Within vdW-DF, a two-dimensional (2D) nanosheet of BiSbSeTe2 in Cm, #8 (thickness 1 layer) is found to have a CBM depth below vacuum of 4.30 eV.

LaLuO3(11-20) surface in P3m1, #156 (t_film = 7.5 Å) was studied in r2SCAN, where its ⟨d_NN⟩ equals 2.190 Å, its z_max − z_min of the slab's atomic positions equals 6.002 Å and its shortest interatomic distance equals 2.117 Å.

Within r2SCAN, a neutral vanadium antisite on the gold site in V2NiAu in P4/mmm, #123 (32-atom cell, μ_i = μ_i(pure element)) is found to have an E_form of 0.37 eV.

CaZn4Al2 in I4/mmm, #139 was studied in PBEsol, where its volume per atom equals 16.9 Å^3/atom.

Within TASK, MgSeO3(1 0 0) surface in Pnma, #62 (t_film = 5.9 Å) is found to have a CBM depth below vacuum of 2.09 eV.

Within r2SCAN+D3(BJ), ZrSe2Cl2 in C2/m, #12 is found to have a volume per atom of 24.8 Å^3/atom.

Within r2SCAN+D3(BJ)-ATM, NbGa(0 0 1) surface in I41/amd, #141 (t_film = 19.7 Å) is found to have a surface energy γ of 2.60 J/m^2.

Within PET-MAD-S 1.6 (machine-learned potential), Ca4PoTe3 in Pm-3m, #221 is found to have a bulk modulus of 40 GPa.

Co3In2O8(1 1 0) surface in C2/m, #12 (t_film = 9.9 Å) was studied in PET-OMat-S (machine-learned potential), where its surface energy γ equals 1.01 J/m^2.

V substituting for Cu in wurtzite-stannite Cu2ZnGeS4 in Pmn21 (1 in 8) was studied in r2SCAN, where its net magnetic moment of the simulation cell (spin only) equals 3.926 Bohr magnetons and its maximum local spin moment equals 2.479 Bohr magnetons.

Within PBEsol, As substituting for Si in Sc3SiC in Pm-3m (1 in 7) is found to have an electronic density of states near the Fermi level (within about 0.4 eV) of 0.455 states/eV per atom.

CaAg4Sb in F-43m, #216 was studied in OFR2, where its volume per atom equals 20.4 Å^3/atom.

Sc3Mo4(0 0 1) surface in I4/mmm, #139 (t_film = 12.6 Å) was studied in PBEsol, where its surface energy γ equals 0.85 J/m^2.

Within r2SCAN, the (010) surface of Sr2PdAg in P21/m (9.2 Å film) is found to have an electronic density of states near the Fermi level (within about 0.2 eV) of 0.571 states/eV per atom.

Within PBEsol, BaPt4In6 in I-42m, #121 is found to have a wavenumber of the lowest-lying optical phonon at the Brillouin zone centre (negative if imaginary) of 50.05 cm^-1.

Within r2SCAN, Mg2GaAlIn2O8 in Cm is found to have an orientationally averaged effective hole mass (harmonic average) of 1.442 mₑ, a median photon energy hν for optical transitions of 10.18 eV and a ΔH_mix relative to Mg2GaAl3O8 (R3m) and Mg2GaIn3O8 (R3m) of 43.99 meV per atom.

Within r2SCAN+rVV10, a platinum-for-ruthenium substitution (Pt_Ru) in RuIr2Co in I-4m2, #119 (with 12.5% platinum) is found to have a spin polarization ratio near the Fermi energy of -6.20 %, a net magnetic moment of the simulation cell (spin only) of 20.47 Bohr magnetons and a maximum local spin moment of 1.971 Bohr magnetons.

Within LDA, In3AlN3P in P3m1, #156 is found to have an electronic density of states near the Fermi level (within about 0.4 eV) of 0.090 states/eV per atom.

Within r2SCAN, HfZrN2O(1 0 0) surface in I4mm, #107 (t_film = 4.0 Å) is found to have a CBM depth below vacuum of 1.72 eV.

A neutral Tl vacancy in Na2AgTlF6 in R3 (40-atom cell) was studied in PBEsol, where its net magnetic moment of the simulation cell (spin only) equals 2.998 Bohr magnetons and its maximum local spin moment equals 0.504 Bohr magnetons.

Pd3In(3 1 1) surface in Pm-3m, #221 (t_film = 7.2 Å) was studied in HISS, where its computed energy band gap equals 0.00 eV.

Within PBEsol, a (110) slab of VO2 (thickness t ≈ 13 Å) is found to have a net magnetization of 0.33 μB/atom.

Within LDA, MnCdAl4O8 in F-43m, #216 is found to have a volume per atom of 9.9 Å^3/atom.

Lu3TeSe2H3 in R32, #155 was studied in PBEsol, where its computed energy band gap equals 1.20 eV.